Calculated properties

a-Al$_{0.63}$Hf$_{0.15}$Zr$_{0.15}$Y$_{0.07}$O$_{0.825}$N$_{0.55}$ was studied in r²SCAN with HSE06's shift (remark: a learned potential made the glass), where its theoretical optical band gap (Tauc) equals 3.80 eV and its RI at 633 nm equals 2.092. amorphous 53Al$_{2}$O$_{3}$–47Nb$_{2}$O$_{5}$ (mol%) was studied in r²SCAN+rVV10 (remark: a learned potential made the glass), where its ρ equals 4.047 g/cc, its Young's modulus (Y) equals 107 GPa, its mean cation coordination number equals 5.01, its avg. bond length equals 1.884 Å and its ΔE$_{f}$ equals -3.02 eV/atom. amorphous Sn69Zn25Ga6 oxide was studied in r2SCAN (remark: a learned potential made the glass), where its static dielectric constant equals 15.4. Within r2SCAN, a-B$_{0.5}$Si$_{0.5}$O$_{0.7}$N$_{0.7}$ (remark: a learned potential made the glass) is found to have a static dielectric constant of 5.26. a-Si$_{0.78}$La$_{0.22}$O$_{0.811}$N$_{0.719}$ was studied in r2SCAN (remark: a learned potential made the glass), where its static dielectric constant equals 11.0. amorphous B46Na28Si26 oxide was studied in r²SCAN+rVV10 (remark: a learned potential made the glass), where its avg. bond length equals 1.828 Å and its ΔE$_{f}$ equals -2.60 eV/atom. amorphous Ge23Te40Se37 was studied in r²SCAN+rVV10 (remark: a learned potential made the glass), where its ρ equals 4.847 g/cc, its Young's modulus (Y) equals 15.8 GPa, its mean coordination number (MCN) equals 2.51, its avg. bond length equals 2.530 Å and its ΔE$_{f}$ equals -0.0654 eV/atom. Within r²SCAN+rVV10, a-Si$_{0.65}$Sr$_{0.21}$Al$_{0.14}$O$_{0.86}$N$_{0.573}$ (remark: a learned potential made the glass) is found to have a ρ of 3.182 g/cc, a Young's modulus (Y) of 108 GPa, a mean cation coordination number of 4.62, an avg. bond length of 2.004 Å and a ΔE$_{f}$ of -2.31 eV/atom.